Task: estimate the r2SCAN+rVV10 with HSE06 band edges result for P42/m PdS(001) on Pm-3m PbTiO3(100).
Answer: Ev(PdS) - Ev(PbTiO3) 1.16 eV and Ec(PdS) - Ec(PbTiO3) -0.67 eV

Task: estimate the r2SCAN+rVV10 result for TiN(001)/IrSi(011).
Answer: work of separation W_sep 2.04 J/m^2, W_adh (upper limit 2 × metal surface energy) 2.04 J/m^2, equilibrium wetting angle θeq 82 degrees and vertical distance across the interface 1.90 Å

Task: estimate the r2SCAN+rVV10 result for Cmce Ga(100) on a Pnma GeS(100) substrate (remark: this method failed a lab check: work of separation).
Answer: work of separation W_sep 0.55 J/m^2

Q: What does r2SCAN with HSE06 band edges give for ScNi2 on AlGaN2(0001) (remark: this method failed its lab check)?
A: The ΦBn is 0.59 eV and the ΦBp is 3.59 eV.

Q: What does r2SCAN give for the AlP(001)–AuIn2 interface?
A: The interface energy E_int is 0.94 J/m^2.

Task: estimate the r2SCAN+rVV10 with HSE06 band edges result for Pnma Cr3C(010) on top of P-6m2 InSe(0001) (remark: this method failed a lab check: a barrier's change between two metals on one substrate).
Answer: ΦBn 0.48 eV and ΦBp 0.63 eV

Task: estimate the HSE06 result for F-43m ZnTe(110) on F-43m GaSb(110).
Answer: Ev(ZnTe) - Ev(GaSb) -0.75 eV
When the interface of GaSb with ZnTe is measured, the valence band offset is 0.34 eV (in size, crystalline ZnTe on GaSb(110), photoemission).

Q: What does r2SCAN+rVV10 with HSE06 band edges give for Cmcm LaRh(001) on P63/mmc Zr2N2S(0001) (remark: this method failed a lab check: a barrier's change between two metals on one substrate)?
A: The ΦBn is -0.15 eV and the ΦBp is 1.58 eV.

Q: What does r2SCAN+rVV10 give for Fm-3m LaSb(100) on a R-3m MgCN2(01-12) substrate?
A: The minimum interfacial distance is 2.73 Å and the interfacial dipole is 0.86 eV.

Task: estimate the r2SCAN+rVV10 with HSE06 band edges result for Ni(111)/Nb2O5(110).
Answer: ΦBn 1.10 eV

Q: What does r2SCAN give for the Ge/Si(111) heterostructure with an interfacial Ge or Si atom replaced by Al (1.95×10¹⁴ cm⁻²)?
A: The ΔE vs. main interface site (Si site, Si interior) is 0.60 eV, the energy change on moving the solute from the main interface site to a substitutional site in the 6th Si atomic layer is 0.59 eV, the energy at the substitutional site in the third Si atomic layer relative to the main interface site is 0.53 eV, the energy for Si-site substitution in the second atomic layer of Si with respect to the main interfacial site is 0.45 eV, the energy change on moving the impurity from the main interface site to a substitutional site in the first silicon atomic layer is 0.32 eV and the energy change on moving the impurity from the main interface site to a substitutional site in the first germanium atomic layer is 0.10 eV.

Task: estimate the r2SCAN+rVV10 with HSE06 band edges result for P42/nmc HfO2(001) on P4/nmm LiOH(001).
Answer: Ev(HfO2) - Ev(LiOH) 0.62 eV and Ec(HfO2) - Ec(LiOH) 0.74 eV

Q: What does r2SCAN+rVV10 with HSE06 band edges give for Ir(111)/SrMoO4(112)?
A: The ΦBn is 1.68 eV.

Q: What does r2SCAN+rVV10 with HSE06 band edges give for R3m MoS2(0001) on F-43m ZnSe(110)?
A: The Ev(MoS2) - Ev(ZnSe) is 0.42 eV and the Ec(MoS2) - Ec(ZnSe) is -0.51 eV.

Task: estimate the r2SCAN result for the GaAs(110)–TaNi2Ga interface.
Answer: interface energy E_int 0.76 J/m^2

Task: estimate the a dielectric-dependent hybrid+SOC result for PbHf0.25Ti0.75O3/KTa0.75Nb0.25O3 on BaHf0.5Ti0.5O3(001) (remark: this method failed a lab check: barrier for electrons).
Answer: Ec(KTa0.75Nb0.25O3) - Ec(PbHf0.25Ti0.75O3) -0.027 eV

Q: What does r2SCAN+rVV10 give for P4/mmm NbRu(111) on a Cmc21 Ca3Ti2O7(100) substrate (remark: this method failed a lab check: work of separation)?
A: The work of separation W_sep is 2.28 J/m^2.

Task: estimate the r2SCAN+rVV10 with HSE06 band edges result for I-42d SiO2(001) on Fm-3m SrS(100).
Answer: Ev(SiO2) - Ev(SrS) -3.15 eV and Ec(SiO2) - Ec(SrS) 1.26 eV

Q: What does r2SCAN+rVV10 give for Fm-3m LaSb(100) on a Pmc21 InGaN2(010) [wurtzite (10-10)] substrate (remark: this method failed a lab check: work of separation)?
A: The work of separation W_sep is 1.29 J/m^2.

Task: estimate the r2SCAN+rVV10 result for Fd-3m C(110) on Pbam Pb3O4(100).
Answer: minimum interfacial distance 1.37 Å

Q: What does r2SCAN+rVV10 give for Pbca HfO2(001) on a P63mc CdS(11-20) substrate?
A: The work of separation W_sep is 0.82 J/m^2, the minimum interfacial distance is 2.26 Å and the interfacial dipole is -0.08 eV.

Q: What does r2SCAN+rVV10 with HSE06 band edges give for P63/m Nb3Te4(10-10) on top of Pn-3m Cu2O(110) (remark: this method failed a lab check: a barrier's change between two metals on one substrate)?
A: The ΦBn is 0.56 eV and the ΦBp is 1.40 eV.

Task: estimate the a dielectric-dependent hybrid+SOC result for BaSn0.5Ti0.5O3/LaInO3 on BaSn0.5Ti0.5O3(001) (remark: this method failed a lab check: barrier for electrons).
Answer: Ec(LaInO3) - Ec(BaSn0.5Ti0.5O3) 0.503 eV

Task: estimate the r2SCAN+rVV10 with HSE06 band edges result for P-3m1 SrMg2Sb2(0001) on R-3m RbErS2(0001) (remark: 4f levels left out).
Answer: Ev(SrMg2Sb2) - Ev(RbErS2) -0.94 eV and Ec(SrMg2Sb2) - Ec(RbErS2) -2.81 eV

Q: What does r2SCAN with HSE06 band edges give for the InAlAs2(001)–Rh2P interface (remark: this method failed its lab check)?
A: The ΦBn is 0.75 eV and the ΦBp is 0.61 eV.

Task: estimate the r2SCAN+rVV10 result for Fm-3m YB12(100) on an I4/mmm Sr2ZnN2(001) substrate.
Answer: minimum interfacial distance 1.43 Å and interfacial dipole 4.21 eV

Task: estimate the r2SCAN+rVV10 result for a W(111) contact to GaTe monolayer (remark: the sheet didn't stay whole).
Answer: unrelaxed W_sep 2.944 J/m^2, out-of-plane spacing between the 2D layer and the electrode 1.844 Å, contact work function 4.232 eV and vacuum level shift on adding the 2D layer 0.376 eV

Task: estimate the r2SCAN result for the SiGe(001)–VB interface.
Answer: interface energy E_int 2.12 J/m^2

Q: What does r2SCAN with hybrid band edges give for the Y0.8Zr0.2O1.6/4H-SiC heterojunction (remark: a learned potential made the glass)?
A: The Ev(4H-SiC) - Ev(Y0.8Zr0.2O1.6) is 2.717 eV.

Task: estimate the r2SCAN+rVV10 result for P21/m MoTe2(001) on an I4/mcm Hf2Ge(101) substrate.
Answer: work of separation W_sep 1.23 J/m^2, minimum interfacial distance 2.80 Å and work function difference (MoTe2 minus Hf2Ge) 1.12 eV

Q: What does r2SCAN+rVV10 give for R-3m AgScO2(01-12) on an I4/mmm Rb2CaH4(001) substrate?
A: The work of separation W_sep is 0.51 J/m^2, the minimum interfacial distance is 2.26 Å and the interfacial dipole is 1.50 eV.

Q: What does r2SCAN+rVV10 with HSE06 band edges give for I4/mcm Zr2Ni(110) on P212121 GeF2(101) (remark: this method failed a lab check: a barrier's change between two metals on one substrate)?
A: The ΦBn is 2.25 eV and the ΦBp is 2.89 eV.